Computed values

Q: What does r²SCAN give for La4CeN5 [I4]?
A: The closest Ce–N contact distance is 2.44 angstrom and the closest La–N contact distance is 2.60 angstrom.

Task: estimate the r2SCAN+U result for Cs$_{2}$KCeCl$_{6}$ [Fm-3m].
Answer: saturation magnetisation μ_0M_s 0.031 T

Q: What does r²SCAN give for CaCu$_{2}$Zn$_{10}$ [Fmmm]?
A: The energy width ΔE of the hyperbolic window is 0.00 eV and the average interband dielectric loss factor ε″ over the 800–2500 nm band is 56.

Q: What does r2SCAN+rVV10 give for K$_{3}$Y$_{3}$TiSe$_{8}$ [R-3m]?
A: The electron effective mass in the ab plane is 1.6 m0 and the effective mass of electrons along the crystallographic c axis is 8.9 m0.

Task: estimate the r²SCAN result for BaPd$_{5}$Ge$_{3}$ [Cmcm].
Answer: mean atoms-in-molecules (AIM) basin volume for Ba 26.2 Å^3, mean atoms-in-molecules (AIM) basin volume for Pd 18.7 Å^3 and mean atoms-in-molecules (AIM) basin volume for Ge 16.6 Å^3

Q: What does r2SCAN+rVV10 give for C$_{16}$H$_{20}$BrN [P2$_{1}$]?
A: The hole mass 3° off [101] is 7.5 m0 and the m*$_{h}$,b is 32 m0.

Task: estimate the r²SCAN result for MgWIr$_{2}$ [P4/mmm].
Answer: interband ε$_{2}$ at 0.5 eV 15, interband ε$_{2}$ at 0.75 eV 17, interband ε$_{2}$ at 1 eV 15, interband ε$_{2}$ at 1.25 eV 19, interband ε$_{2}$ at 1.5 eV 26 and interband ε$_{2}$ at 2 eV 29

Q: What does r²SCAN give for La$_{2}$Pd$_{3}$Sb [P6$_{3}$/mmc]?
A: The optical dielectric constant (real part, 633 nm) is 6.5 and the imaginary permittivity ε″ at 633 nm is 28.

Task: estimate the r²SCAN result for MnFe$_{6}$Ge$_{6}$ [P6/mmm].
Answer: energy width ΔE of the hyperbolic window 0.00 eV and average interband dielectric loss factor ε″ over the 800–2500 nm band 38

Task: estimate the r²SCAN result for ScZrZn [I4mm].
Answer: closest Sc–Zn contact distance 2.92 angstrom and closest Zr–Zn contact distance 2.93 angstrom

Task: estimate the r²SCAN result for RbThBS4 [P21/m].
Answer: splitting of the top two valence bands 0.17 eV

Q: What does r²SCAN give for K$_{2}$BaCd$_{2}$O$_{4}$ [C2/m]?
A: The K 3p electron count per atom (filled states) is 6.0, the K 3p-band center vs. VBM (occupied states) is -12.58 eV, the Ba 5p electron count per atom (filled states) is 5.9, the Ba 5p-band center vs. VBM (occupied states) is -10.58 eV, the Cd 4d electron count per atom (filled states) is 9.9 and the Cd 4d-band center vs. VBM (occupied states) is -6.92 eV.